Calculated properties

Compound & Symmetry & Case & Functional & Remark & Result & observed \\
\hline
orthorhombic Ti4CdCu & Pmmn & - & PET-OMat-S (machine-learned potential) & - & ΘD (elastic) 357.4 K & - \\
anticotunnite Li2O & - & Li-site Pd (PdLi) (3-fold site), 6.25% Pd & HSE06 & doubtful & calculated width of the largest electronic gap close to EF 2.834 eV & undoped Li2O (Fm-3m): band gap = 8.0 eV (single crystal) \\